Relaxed structures from a DFT study of a Si vacancy near the interface of HfO2/SiO2 on Si0.75Ge0.25(001) strained to Si

They can include metastable forms and reference structures, such as a clean host or a free molecule. Learned potentials proposed many of the starting structures, and made any amorphous part.

A periodic cell (Ge22H4Hf33O130Si99, charge +1, net moment 1 μB), relaxed in r2SCAN:
288
Lattice="10.8885 0 0 0 10.8885 0 1.0626 -0.3853 38.1647" pbc="T T T"
O 2.857 2.769 0.075
Si 4.017 3.914 0.219
O 8.425 8.119 0.16
Si 3.949 9.088 0.246
Si 1.636 1.715 0.29
Si 7.264 6.945 0.418
Si 7.466 1.842 0.463
Si 9.182 3.53 0.477
Si 2.248 7.468 0.51
Ge 2.91 -0.012 1.427
O 1.164 8.279 1.528
Si 5.652 2.791 1.598
Si 3.019 5.551 1.623
Ge 5.598 8.095 1.627
Si 8.392 0.109 1.739
Ge 0.107 2.698 1.749
Ge 8.361 5.345 1.734
Si 1.662 9.334 2.778
Si 4.316 1.315 2.881
Ge 1.56 4.187 2.984
Ge 6.986 9.521 2.999
Si 6.96 4.027 3.125
Si 4.392 6.687 3.13
Si 9.744 6.676 3.116
Si 9.84 1.237 3.176
Ge 2.93 2.656 4.306
Si 2.964 8.107 4.348
Si 0.288 10.622 4.327
Si 5.604 0 4.368
Si 8.376 2.636 4.422
Ge 8.363 8.087 4.405
Si 0.212 5.418 4.483
Si 5.687 5.362 4.531
Si 1.589 1.218 5.705
Si 6.994 1.297 5.746
Si 4.263 3.999 5.768
Si 9.754 3.995 5.804
Si 1.598 6.785 5.751
Si 9.761 9.438 5.76
Si 4.299 9.476 5.761
Si 7.024 6.736 5.865
Ge 8.38 -0.07 7.123
Si 2.969 -0.035 7.139
Si 0.232 2.593 7.124
Ge 5.625 2.638 7.141
Ge 2.926 5.395 7.149
Si 8.427 5.388 7.181
Ge 0.201 8.07 7.163
Si 5.65 8.12 7.179
Si 9.748 1.288 8.527
Si 1.557 4.001 8.515
Ge 7.003 4.045 8.543
Ge 1.579 9.498 8.534
Si 4.298 1.29 8.571
Si 4.314 6.74 8.551
Si 9.743 6.722 8.596
Si 7.025 9.46 8.55
Si 11.048 -0.074 9.912
Si 5.701 -0.047 9.92
Ge 8.37 2.627 9.944
Si 2.962 2.716 9.891
Si 5.642 5.399 9.945
Si 11.113 5.355 9.929
Si 8.376 8.11 9.937
Ge 2.964 8.104 9.953
Si 1.563 1.326 11.129
Si 9.711 4.044 11.279
Si 1.567 6.727 11.316
Si 6.996 6.761 11.287
Si 4.382 9.492 11.281
Si 7.008 1.272 11.388
Si 4.318 4.042 11.354
Si 9.706 9.47 11.351
Ge 2.971 0.04 12.507
Ge 11.065 2.591 12.541
Ge 8.346 5.41 12.694
Si 2.988 5.468 12.698
Ge 5.69 8.125 12.744
Si 11.107 8.105 12.676
Si 8.345 -0.091 12.793
Si 5.673 2.664 12.758
Ge 1.568 4.011 13.876
Si 1.651 9.53 13.871
Si 4.295 1.272 14.077
Si 9.771 1.258 14.063
Si 9.752 6.788 14.079
Si 6.988 4.041 14.162
Si 4.239 6.853 14.184
Ge 7.039 9.46 14.344
Si 2.647 2.45 15.23
Si 10.929 5.152 15.231
Si 0.55 0.117 15.294
Si 8.717 2.91 15.324
Si 5.842 5.705 15.448
Si 3.261 8.715 15.361
Si 5.062 10.358 15.4
Si 8.261 7.778 15.627
O 1.579 1.315 15.727
O 9.828 4.041 15.792
O 7.076 6.688 15.877
H 0.815 5.76 16.334
O 3.059 3.266 16.57
O 8.186 2.146 16.665
O 11.191 10.194 16.701
H 5.309 -0.1 16.806
O 2.482 8.613 16.833
O 5.106 5.381 16.866
O 8.901 8.036 17.119
Si 1.278 9.324 17.688
O 6.496 3.546 18.021
Si 2.597 3.345 18.12
Si 7.867 2.694 18.157
O 1.076 3.948 18.239
O 10.031 5.875 18.152
Si 5.32 4.626 18.273
Si 9.788 7.463 18.364
O 11.224 8.208 18.381
O 2.681 1.863 18.73
O 9.237 3.434 18.653
O 3.837 4.176 18.787
Si 10.509 4.461 18.811
O 1.948 10.235 18.845
O 7.435 1.492 19.121
O 5.943 5.553 19.448
Si 2.054 0.734 19.684
O 9.009 7.717 19.792
O 11.443 1.267 20.042
O 6.657 10.072 20.144
Si 7.521 0.547 20.415
O 10.724 4.724 20.381
O 9.116 0.262 20.608
O 2.911 0.564 21.038
Si 6.374 5.185 20.968
Si 10.383 1.037 21.215
O 7.822 4.537 21.247
Si 9.194 7.991 21.386
Hf 5.987 8.803 21.472
O 5.274 4.157 21.607
O 6.365 6.661 21.666
O 10.357 8.964 21.745
O 7.062 1.226 21.799
O 3.247 5.762 21.842
Hf 9.709 4.472 21.989
O 10.025 2.424 22.058
O 4.136 8.24 22.064
O 9.32 6.586 22.248
O 7.847 8.568 22.206
O 2.834 3.151 22.33
O 1.538 7.702 22.321
Si 3.88 4.367 22.366
O 11.045 0.295 22.499
Si 3.002 7.19 22.544
O 5.392 10.283 22.734
Hf 3.125 1.047 22.945
O 11.278 4.828 23.312
Hf 0.682 9.246 23.284
Hf 7.565 6.644 23.489
O 2.573 9.966 23.456
Hf 6.564 0.87 23.685
O 4.887 1.972 23.728
O 1.579 1.833 23.91
O 3.831 4.595 24.028
O 6.45 5.023 23.998
Hf 10.423 1.563 24.115
O 8.844 4.881 24.116
O 8.395 2.003 24.166
O 3.332 7.209 24.221
O 5.866 7.627 24.202
Hf 1.826 3.847 24.345
Hf 4.43 9.204 24.28
O 11.447 7.85 24.825
Hf 10.416 6.056 24.889
O 8.709 7.473 24.942
O 10.62 10.627 24.893
O 6.198 10.173 25.052
O 3.694 0.371 25.21
Hf 7.491 3.626 25.176
Hf 5.017 5.942 25.162
O 10.985 3.094 25.428
O 1.361 5.503 25.634
O 6.56 1.699 25.698
Hf 4.52 2.236 25.858
O 2.696 3.043 26.086
O 5.572 4.037 26.116
Hf 2.143 7.338 26.177
O 3.697 8.8 26.185
O 6.673 6.314 26.495
O 3.745 6.046 26.7
O 8.585 9.803 26.676
O 9.772 6.03 26.767
Hf 6.808 -0.202 26.906
Hf 8.28 7.62 26.932
Hf 10.504 10.458 26.94
O 1.432 0.813 27.022
O 1.262 9.155 27.02
Hf 3.003 10.515 27.04
O 7.975 3.796 27.071
O 9.902 1.487 27.196
Hf 0.93 2.756 27.333
O 4.656 0.951 27.509
O 6.473 8.861 27.708
Hf 6.484 4.96 28.057
O 1.921 6.941 28.241
O 9.958 7.982 28.175
O 7.235 1.178 28.347
O 10.366 3.951 28.366
Hf 8.851 2.533 28.525
O 2.213 3.852 28.52
O 4.875 3.739 28.657
Hf 3.359 5.521 28.705
O 8.011 6.205 28.711
Hf 9.94 5.893 28.895
O 5.209 6.443 29.027
O 2.757 9.757 29.005
O 10.602 10.376 29.03
Hf 0.821 8.558 29.116
Hf 5.568 1.931 29.357
O 0.908 1.926 29.525
Hf 5.745 8.383 29.53
O 7.279 3.51 29.567
O 5.381 10.538 29.813
O 3.706 1.569 30.076
O 11.051 6.98 30.273
O 9.252 1.92 30.43
Hf 2.333 3.031 30.401
O 7.36 8.251 30.512
O 2.871 5.174 30.611
Hf 10.878 0.538 30.729
Hf 3.572 10.417 30.652
O 9.537 4.7 30.923
O 4.379 8.519 31.037
O 0.925 9.404 31.028
O 5.833 2.546 31.402
Hf 7.914 3.281 31.542
O 1.926 0.92 31.759
O 1.053 3.719 31.887
Si 10.57 4.539 32.143
Si 7.698 8.432 32.077
O 7.04 4.963 32.229
Hf 11.15 7.888 32.234
O 3.492 3.441 32.291
O 9.153 7.853 32.335
O 9.863 0.14 32.423
O 2.376 7.255 32.452
O 7.45 9.977 32.467
Si 4.828 2.643 32.682
Hf 2.511 5.236 32.728
O 7.785 1.747 32.796
O 11.226 5.849 32.825
O 3.195 9.895 32.818
O 6.485 7.619 32.904
Si 8.39 0.283 33.059
Si 2.736 0.526 33.132
O 4.25 1.167 33.068
O 4.693 5.996 33.148
Hf 4.056 8.026 33.075
O 9.735 3.62 33.237
Si 6.346 5.971 33.245
O 5.454 3.353 34.018
O 11.11 8.83 34.002
O 1.913 0.812 34.458
O 8.25 0.091 34.69
O 2.466 5.434 34.73
O 7.153 5.847 34.666
Si 9.976 3.463 34.882
O 3.415 7.876 34.976
O 11.516 2.934 35.213
O 9.19 7.504 35.35
O 9.64 4.946 35.431
Si 10.65 8.238 35.399
O 8.802 2.527 35.457
O 3.477 2.593 35.486
Si 5.11 2.838 35.534
Si 1.953 1.99 35.572
Si 8.468 6.071 35.591
Si 7.804 1.26 35.704
O 6.198 1.613 35.709
Si 2.44 6.761 35.665
O 11.779 7.215 35.895
O 10.536 9.405 36.613
O 5.417 3.846 36.786
O 1.861 1.272 37.026
H 5.504 8.943 37.028
O 7.902 6.012 37.115
O 8.146 0.731 37.2
O 2.842 6.509 37.231
H 10.74 3.587 37.328
Si 10.052 9.201 38.117

A periodic cell (Ge22H4Hf33O130Si99, charge +1, net moment 1 μB), relaxed in r2SCAN:
288
Lattice="10.8885 0 0 0 10.8885 0 1.0626 -0.3853 38.1647" pbc="T T T"
Si 9.836 9.095 0.022
O 2.866 2.651 0.136
Si 3.956 3.881 0.219
O 8.624 8.029 0.182
O 0.398 8.3 0.227
Si 1.556 1.697 0.34
Si 4.035 9.424 0.273
Si 7.368 7.014 0.403
Si 7.559 1.738 0.498
Si 9.143 3.598 0.521
Si 2.777 5.672 1.39
Si 5.669 2.757 1.604
Ge 5.642 8.209 1.555
Ge 2.611 10.77 1.619
Si 8.731 10.815 1.555
Ge 0.065 2.76 1.797
Ge 8.47 5.489 1.821
Si 4.209 1.317 2.902
Ge 1.537 4.279 2.946
Si 4.244 6.809 2.921
Ge 7.084 9.629 2.899
Si 6.964 4.112 3.108
Si 10.024 7.052 3.125
Si 1.243 9.247 3.113
Si 9.779 1.261 3.172
Si 5.618 0.035 4.316
Ge 2.91 2.758 4.316
Si 8.341 2.696 4.415
Si 5.583 5.486 4.395
Si 2.903 8.142 4.367
Ge 8.38 8.21 4.405
Si 0.225 5.521 4.492
Si 0.216 10.816 4.533
Si 6.956 1.359 5.731
Si 4.257 4.111 5.738
Si 4.285 9.539 5.719
Si 1.582 1.376 5.782
Si 9.719 4.088 5.768
Si 1.61 6.817 5.811
Si 6.98 6.813 5.768
Si 9.693 9.545 5.853
Si 2.97 0.041 7.135
Ge 5.6 2.722 7.122
Si 8.373 5.472 7.138
Si 5.637 8.188 7.148
Ge 8.308 0.026 7.186
Si 11.086 2.729 7.157
Ge 2.932 5.445 7.201
Ge 11.069 8.14 7.181
Si 9.721 1.385 8.533
Ge 6.986 4.119 8.526
Ge 1.569 9.574 8.527
Si 4.283 1.369 8.566
Si 1.535 4.084 8.555
Si 4.323 6.816 8.551
Si 9.699 6.79 8.578
Si 6.973 9.524 8.568
Si 5.665 0.026 9.939
Si 11.027 0.001 9.912
Si 2.938 2.776 9.908
Si 11.076 5.441 9.942
Si 8.346 8.176 9.942
Ge 8.344 2.708 9.966
Si 5.633 5.464 9.96
Ge 2.952 8.175 9.958
Si 1.543 1.385 11.137
Si 9.69 4.117 11.291
Si 1.545 6.803 11.317
Si 6.982 6.824 11.297
Si 9.681 9.539 11.346
Si 4.357 9.556 11.293
Si 6.984 1.338 11.397
Si 4.298 4.105 11.358
Ge 2.938 0.096 12.534
Ge 11.046 2.652 12.562
Si 2.961 5.53 12.703
Ge 8.325 5.471 12.723
Si 11.081 8.174 12.683
Si 8.322 -0.031 12.801
Si 5.648 2.726 12.773
Ge 5.672 8.185 12.765
Ge 1.55 4.073 13.888
Si 1.625 9.582 13.886
Si 4.274 1.326 14.087
Si 9.753 1.309 14.069
Si 9.737 6.846 14.091
Si 6.97 4.093 14.175
Si 4.218 6.905 14.19
Ge 7.022 9.52 14.358
Si 2.623 2.502 15.248
Si 0.528 0.165 15.318
Si 8.7 2.956 15.341
Si 10.912 5.208 15.254
Si 3.238 8.761 15.371
Si 5.041 10.415 15.417
Si 5.821 5.752 15.468
Si 8.245 7.828 15.648
O 1.549 1.372 15.736
O 9.809 4.092 15.794
O 7.05 6.747 15.877
H 0.797 5.813 16.356
O 3.049 3.306 16.584
O 8.171 2.176 16.67
O 11.175 10.234 16.717
H 5.288 -0.044 16.822
O 2.456 8.639 16.833
O 5.098 5.415 16.884
O 8.887 8.065 17.136
Si 1.26 9.354 17.703
O 6.471 3.553 18.02
Si 2.583 3.372 18.139
Si 7.849 2.711 18.172
O 1.059 3.968 18.238
O 10.023 5.897 18.157
Si 5.31 4.647 18.289
Si 9.774 7.483 18.383
O 11.206 8.237 18.387
O 9.22 3.459 18.65
O 2.677 1.887 18.737
O 3.823 4.208 18.798
Si 10.494 4.481 18.824
O 1.952 10.259 18.844
O 7.425 1.502 19.127
O 5.95 5.565 19.454
Si 2.061 0.752 19.697
O 8.991 7.724 19.802
O 0.561 1.277 20.052
O 6.663 10.065 20.139
Si 7.525 0.542 20.416
O 10.72 4.734 20.389
O 9.124 0.262 20.584
O 2.928 0.564 21.038
Si 6.387 5.183 20.975
Si 10.383 1.032 21.218
O 7.831 4.522 21.234
Si 9.191 7.987 21.399
Hf 5.995 8.799 21.479
O 5.282 4.151 21.598
O 6.385 6.657 21.671
O 10.368 8.948 21.736
O 7.074 1.208 21.805
O 3.251 5.747 21.83
Hf 9.71 4.459 22.005
O 4.147 8.221 22.048
O 10.025 2.415 22.06
O 9.316 6.577 22.248
O 7.854 8.573 22.223
O 2.85 3.132 22.327
O 1.548 7.688 22.309
Si 3.888 4.355 22.36
O 11.034 0.276 22.496
Si 3.01 7.175 22.535
O 5.385 10.277 22.734
Hf 3.147 1.028 22.955
O 11.29 4.81 23.309
Hf 0.69 9.226 23.284
O 2.579 9.947 23.448
Hf 7.574 6.635 23.504
Hf 6.575 0.848 23.695
O 4.902 1.958 23.741
O 1.587 1.807 23.897
O 3.838 4.587 24.018
O 6.465 5.004 23.985
Hf 10.432 1.535 24.123
O 8.856 4.859 24.111
O 8.405 1.98 24.166
O 3.343 7.196 24.21
O 5.874 7.611 24.206
Hf 1.84 3.822 24.341
Hf 4.435 9.187 24.285
O 11.461 7.82 24.817
Hf 10.428 6.028 24.896
O 10.631 10.594 24.889
O 8.728 7.449 24.951
O 6.215 10.145 25.046
O 3.711 0.337 25.204
Hf 7.499 3.602 25.176
Hf 5.032 5.916 25.155
O 10.997 3.07 25.422
O 1.377 5.474 25.632
O 6.577 1.668 25.705
Hf 4.537 2.201 25.877
O 2.711 3.008 26.07
O 5.583 4.006 26.098
Hf 2.158 7.308 26.171
O 3.712 8.769 26.185
O 6.695 6.267 26.486
O 3.759 6.012 26.686
O 8.597 9.766 26.679
O 9.783 5.986 26.769
Hf 6.816 -0.246 26.909
Hf 8.292 7.583 26.943
Hf 10.515 10.42 26.942
O 1.446 0.774 27.005
O 1.272 9.115 27.016
Hf 3.012 10.476 27.048
O 7.988 3.754 27.069
O 9.915 1.45 27.184
Hf 0.939 2.715 27.326
O 4.678 0.893 27.507
O 6.488 8.812 27.702
Hf 6.5 4.913 28.057
O 1.95 6.907 28.233
O 9.966 7.936 28.179
O 7.255 1.129 28.348
O 10.38 3.904 28.361
Hf 8.866 2.486 28.53
O 2.229 3.804 28.499
O 4.896 3.673 28.63
Hf 3.372 5.476 28.688
O 8.017 6.165 28.712
Hf 9.947 5.842 28.902
O 5.223 6.388 29.017
O 2.763 9.723 29.004
O 10.613 10.331 29.024
Hf 0.831 8.509 29.113
Hf 5.59 1.878 29.362
O 0.923 1.869 29.509
Hf 5.764 8.333 29.531
O 7.294 3.463 29.568
O 5.399 10.484 29.812
O 3.722 1.509 30.062
O 11.08 6.917 30.255
O 9.271 1.871 30.427
Hf 2.352 2.972 30.378
O 7.378 8.214 30.511
O 2.9 5.106 30.586
Hf 10.895 0.485 30.733
Hf 3.588 10.364 30.657
O 9.553 4.65 30.908
O 4.385 8.461 31.018
O 0.93 9.347 31.021
O 5.848 2.486 31.401
Hf 7.933 3.224 31.552
O 1.94 0.851 31.756
O 1.066 3.652 31.855
Si 10.589 4.478 32.126
Si 7.726 8.375 32.079
Hf 11.178 7.824 32.236
O 3.504 3.366 32.258
O 7.078 4.9 32.257
O 9.179 7.782 32.314
O 9.885 0.102 32.428
O 2.399 7.177 32.422
O 7.487 9.917 32.484
Si 4.834 2.573 32.677
Hf 2.534 5.16 32.693
O 7.796 1.687 32.791
O 11.26 5.778 32.809
O 3.204 9.825 32.821
O 6.509 7.563 32.895
Si 8.414 0.232 33.077
Si 2.737 0.454 33.14
O 4.252 1.098 33.061
O 4.723 5.932 33.114
Hf 4.073 7.951 33.06
O 9.751 3.561 33.217
Si 6.372 5.918 33.255
O 5.435 3.288 34.018
O 11.147 8.777 33.977
O 1.907 0.743 34.463
O 8.269 0.057 34.705
O 2.56 5.234 34.7
O 7.155 5.818 34.691
Si 9.972 3.422 34.871
O 3.405 7.73 34.93
O 11.503 2.872 35.218
O 9.21 7.483 35.321
O 8.784 2.504 35.436
O 9.638 4.908 35.405
Si 10.711 8.147 35.375
O 3.468 2.492 35.501
Si 5.093 2.762 35.532
Si 1.933 1.92 35.582
Si 8.492 6.055 35.592
Si 2.447 6.579 35.61
Si 7.81 1.227 35.716
O 6.197 1.557 35.705
O 11.746 6.938 35.674
O 10.82 9.201 36.632
O 5.363 3.78 36.784
O 1.822 1.243 37.057
O 7.971 6.011 37.135
O 8.154 0.749 37.216
H 5.721 9.807 37.328
H 10.734 3.624 37.369
O 4.091 7.912 37.823
Si 2.776 6.954 37.94

A periodic cell (Ge22H4Hf33O130Si99), relaxed in r2SCAN:
288
Lattice="10.8885 0 0 0 10.8885 0 1.0626 -0.3853 38.1647" pbc="T T T"
O 2.827 2.656 0.128
Si 3.917 3.882 0.226
O 0.165 7.858 0.214
Si 7.598 7.259 0.316
Si 3.929 9.401 0.258
Si 1.523 1.693 0.37
Si 7.493 1.856 0.527
Si 9.124 3.689 0.528
O 9.52 9.964 0.972
Si 2.761 5.65 1.409
Ge 5.685 8.273 1.466
Si 5.622 2.847 1.628
Ge 2.586 10.794 1.64
Si 8.503 0.114 1.793
Ge 10.911 2.789 1.792
Ge 8.51 5.645 1.786
Si 4.166 1.38 2.93
Si 4.25 6.872 2.874
Ge 1.484 4.308 2.969
Ge 6.934 9.692 3.002
Si 6.959 4.249 3.081
Si 1.186 9.283 3.133
Si 10.051 7.184 3.166
Si 9.733 1.394 3.277
Ge 2.868 2.817 4.333
Si 2.891 8.205 4.345
Si 5.528 0.12 4.39
Si 5.555 5.564 4.391
Ge 8.345 8.29 4.42
Si 8.296 2.84 4.45
Si 0.207 5.6 4.501
Si 0.181 -0.009 4.552
Si 6.922 1.453 5.748
Si 4.23 4.178 5.741
Si 1.548 1.436 5.808
Si 9.69 4.195 5.805
Si 1.608 6.883 5.815
Si 6.949 6.885 5.784
Si 4.221 9.601 5.763
Si 9.656 9.621 5.878
Ge 5.564 2.798 7.135
Si 2.918 0.103 7.17
Ge 8.278 0.111 7.193
Si 11.052 2.801 7.164
Ge 2.915 5.512 7.204
Si 8.337 5.556 7.166
Ge 11.048 8.203 7.174
Si 5.605 8.258 7.16
Ge 6.954 4.186 8.547
Si 4.253 1.434 8.582
Si 9.692 1.457 8.553
Si 1.512 4.151 8.561
Si 4.298 6.879 8.569
Si 9.678 6.865 8.594
Ge 1.526 9.631 8.555
Si 6.945 9.599 8.576
Si 5.637 0.089 9.947
Si 10.991 0.066 9.921
Si 2.909 2.84 9.913
Si 11.05 5.503 9.945
Si 8.32 8.25 9.945
Ge 8.313 2.776 9.97
Si 5.605 5.53 9.969
Ge 2.923 8.234 9.963
Si 1.516 1.447 11.146
Si 9.668 4.175 11.301
Si 1.52 6.858 11.328
Si 6.961 6.888 11.305
Si 4.33 9.615 11.304
Si 6.961 1.398 11.405
Si 4.272 4.165 11.366
Si 9.652 9.603 11.361
Ge 2.914 0.153 12.523
Ge 11.022 2.712 12.557
Ge 8.305 5.533 12.713
Si 2.935 5.581 12.709
Si 11.055 8.232 12.685
Si 8.295 0.03 12.812
Si 5.621 2.78 12.773
Ge 5.649 8.242 12.763
Ge 1.531 4.117 13.902
Si 1.608 9.637 13.886
Si 4.252 1.371 14.085
Si 9.739 1.363 14.075
Si 9.716 6.899 14.096
Si 6.955 4.145 14.169
Si 4.206 6.947 14.194
Ge 7.001 9.571 14.37
Si 2.609 2.538 15.242
Si 10.888 5.256 15.25
Si 0.511 0.213 15.315
Si 8.682 3.01 15.329
Si 3.223 8.801 15.356
Si 5.013 10.457 15.415
Si 5.81 5.791 15.461
Si 8.222 7.873 15.644
O 1.533 1.415 15.758
O 9.782 4.147 15.813
O 7.025 6.796 15.896
H 0.769 5.862 16.357
O 3.055 3.329 16.588
O 8.148 2.222 16.661
O 11.156 10.276 16.72
H 5.241 0.004 16.824
O 2.432 8.66 16.821
O 5.107 5.421 16.887
O 8.869 8.088 17.145
Si 1.244 9.381 17.683
Si 2.582 3.393 18.133
O 6.449 3.543 18.078
Si 7.844 2.721 18.169
O 1.053 3.979 18.235
O 10.02 5.918 18.175
Si 5.3 4.661 18.291
Si 9.765 7.506 18.375
O 11.19 8.271 18.391
O 9.211 3.474 18.658
O 2.684 1.913 18.751
O 3.81 4.238 18.808
Si 10.49 4.493 18.814
O 1.953 10.274 18.831
O 7.46 1.487 19.117
O 5.945 5.582 19.461
Si 2.069 0.76 19.684
O 8.985 7.731 19.809
O 0.57 1.28 20.055
O 6.68 10.053 20.134
Si 7.542 0.531 20.404
O 10.726 4.726 20.386
O 9.138 0.239 20.594
O 2.937 0.554 21.027
Si 6.396 5.17 20.966
Si 10.397 1.014 21.217
O 7.84 4.509 21.229
Si 9.196 7.97 21.402
Hf 6.015 8.776 21.461
O 5.298 4.13 21.592
O 6.399 6.637 21.682
O 7.084 1.194 21.797
O 3.265 5.724 21.823
O 10.375 8.925 21.753
Hf 9.722 4.438 21.994
O 10.036 2.393 22.067
O 4.171 8.196 22.059
O 9.324 6.557 22.249
O 7.86 8.556 22.231
O 2.865 3.109 22.324
O 1.568 7.669 22.302
Si 3.903 4.332 22.351
O 11.054 0.253 22.491
Si 3.027 7.149 22.531
O 5.402 10.25 22.723
Hf 3.164 0.999 22.941
O 11.305 4.781 23.305
Hf 0.708 9.201 23.283
O 2.598 9.923 23.442
Hf 7.587 6.603 23.505
Hf 6.593 0.819 23.684
O 4.917 1.926 23.738
O 1.607 1.776 23.891
O 3.854 4.562 24.009
O 6.483 4.967 23.983
Hf 10.449 1.505 24.118
O 8.872 4.828 24.111
O 8.422 1.945 24.165
O 3.357 7.164 24.206
O 5.891 7.572 24.222
Hf 1.859 3.79 24.331
Hf 4.456 9.154 24.275
O 11.48 7.785 24.811
Hf 10.445 5.994 24.891
O 10.65 10.562 24.885
O 8.746 7.413 24.955
O 6.243 10.108 25.031
O 3.739 0.295 25.205
Hf 7.518 3.567 25.176
Hf 5.053 5.876 25.155
O 11.017 3.034 25.417
O 1.395 5.439 25.625
O 6.595 1.629 25.7
Hf 4.557 2.157 25.876
O 2.732 2.969 26.059
O 5.602 3.964 26.095
Hf 2.181 7.269 26.159
O 3.736 8.73 26.179
O 6.721 6.215 26.489
O 3.777 5.968 26.677
O 8.621 9.721 26.679
O 9.803 5.94 26.766
Hf 8.312 7.537 26.947
Hf 10.537 10.379 26.939
Hf 6.838 10.598 26.898
O 1.471 0.73 27.001
O 1.294 9.072 27.009
Hf 3.039 10.431 27.047
O 8.008 3.704 27.071
O 9.938 1.407 27.178
Hf 0.959 2.67 27.316
O 4.705 0.844 27.505
O 6.505 8.77 27.694
Hf 6.524 4.861 28.062
O 1.982 6.866 28.22
O 9.986 7.888 28.179
O 7.281 1.077 28.343
O 10.404 3.854 28.352
Hf 8.889 2.437 28.532
O 2.252 3.752 28.486
O 4.92 3.617 28.629
Hf 3.393 5.427 28.677
O 8.04 6.114 28.716
Hf 9.971 5.79 28.901
O 5.242 6.339 29.009
O 2.799 9.668 28.996
O 10.637 10.283 29.021
Hf 0.86 8.46 29.099
Hf 5.615 1.818 29.366
O 0.945 1.814 29.509
Hf 5.775 8.29 29.526
O 7.319 3.407 29.57
O 5.42 10.438 29.818
O 3.742 1.45 30.054
O 11.13 6.856 30.233
O 9.296 1.811 30.425
Hf 2.38 2.918 30.365
O 7.383 8.166 30.506
O 2.923 5.049 30.571
Hf 10.921 0.431 30.739
Hf 3.603 10.308 30.665
O 9.586 4.593 30.892
O 4.409 8.411 31.019
O 0.977 9.294 31.004
O 5.877 2.42 31.403
Hf 7.964 3.153 31.56
O 1.965 0.783 31.761
O 1.095 3.583 31.844
Si 10.62 4.414 32.111
Si 7.765 8.311 32.069
O 3.536 3.303 32.234
O 9.235 7.74 32.238
Hf 11.229 7.762 32.211
O 7.12 4.832 32.257
O 9.911 0.053 32.439
O 2.436 7.114 32.42
O 7.525 9.845 32.499
Si 4.857 2.508 32.678
Hf 2.569 5.093 32.685
O 7.817 1.615 32.792
O 11.295 5.714 32.787
O 3.228 9.758 32.831
O 6.57 7.485 32.901
Si 8.441 0.166 33.1
O 4.272 1.032 33.052
O 4.757 5.87 33.074
Hf 4.105 7.886 33.071
Si 2.757 0.387 33.15
O 9.773 3.498 33.195
Si 6.4 5.843 33.253
O 11.208 8.735 33.943
O 5.448 3.228 34.017
O 1.927 0.675 34.471
O 8.274 -0.007 34.729
O 2.639 5.125 34.677
O 7.137 5.712 34.71
Si 9.994 3.348 34.857
O 3.468 7.619 34.934
O 9.243 7.351 35.071
O 11.526 2.812 35.192
Si 10.734 7.998 35.276
O 8.807 2.428 35.404
O 9.64 4.821 35.394
O 3.487 2.42 35.492
Si 5.106 2.716 35.544
Si 8.513 5.99 35.543
O 11.793 6.806 35.543
Si 1.949 1.86 35.59
Si 2.499 6.462 35.607
Si 7.826 1.173 35.74
O 6.216 1.515 35.714
O 10.688 8.898 36.629
O 5.357 3.749 36.782
O 1.811 1.211 37.066
O 8.113 6.138 37.102
H 5.513 9.731 37.225
O 8.176 0.755 37.255
H 10.734 3.639 37.36
O 3.878 7.925 37.922
Si 2.705 6.787 37.966
Si 10.678 8.282 38.143
